Task: estimate the DFT-PBEsol result for the band of the Si-O stretch of O bonded to Ru and Si (one mode per cell) at the reacting site after the step O-Ru(C5H5)(CO)2* + H2O → O-Ru(OH)(CO)2* + CpH (earlier: RuCpEt(CO)2 binds at O-H and loses Et as C2H6) on α-cristobalite SiO2(101) with 4.9 single silanols per nm² (1.6 nm² cell) (remark: not checked against measurements; the product may have lower forms).
Answer: infrared intensity (per cell, field normal to the surface) 140 km/mol